Calculations on an O atom (bonded to 2 In and 2 Zn; 2.93 Å from the defect) at an O vacancy (charge +2; the missing O was bonded to 3 In; nearest metals In at 1.9 Å, In at 2.1 Å, In at 2.6 Å, Zn at 2.9 Å and Zn at 3.3 Å) in non-crystalline In-Zn oxide of metal composition In:Zn = 1:1 with HSE06 on r2SCAN geometries (remark: such values missed their lab check; a learned potential made the glass; the sign means little, as η is near 1) yield a ¹⁷O quadrupole coupling C_Q (eQV_zz/h) of -1.76 MHz. With LAK on r2SCAN geometries, we obtain for an O atom (bonded to 2 In, 1 Ga and 1 Zn; 2.72 Å from the defect) at an O vacancy holding two H (charge 0; as two H on metals; the missing O was bonded to 1 Ga and 3 Zn; nearest metals Zn at 1.7 Å, Zn at 1.9 Å, Zn at 2.5 Å, Ga at 3.1 Å and In at 3.4 Å) in amorphous-phase InGaZnO4 (remark: such values missed their lab check; a learned potential made the glass) a ¹⁷O quadrupole coupling C_Q (eQV_zz/h) of 2.24 MHz. With HSE06 on r2SCAN geometries, we obtain for an O atom (bonded to 2 In and 2 Ga; 2.78 Å from the defect) at an O vacancy (charge +2; the missing O was bonded to 1 In and 2 Ga; nearest metals Ga at 2.0 Å, In at 2.4 Å, Ga at 2.5 Å, Ga at 3.4 Å and Ga at 3.7 Å) in non-crystalline In-Ga oxide of metal composition In:Ga = 1:5 (remark: such values missed their lab check; a learned potential made the glass; the structure isn't a minimum in HSE06; includes a lasting rearrangement of the glass) a ¹⁷O quadrupole coupling C_Q (eQV_zz/h) of -3.28 MHz. With LAK on r2SCAN geometries, we obtain for an O atom (bonded to 2 In and 2 Ga; 3.69 Å from the defect) at an O vacancy holding one H (charge +1; as H on metal; the missing O was bonded to 3 In and 1 Ga; nearest metals In at 1.9 Å, In at 2.2 Å, In at 2.6 Å, Ga at 2.7 Å and In at 3.8 Å) in amorphous In-Ga-Zn oxide (In:Ga:Zn = 3:2:1) (remark: such values missed their lab check; a learned potential made the glass) a ¹⁷O quadrupole coupling C_Q (eQV_zz/h) of 2.23 MHz.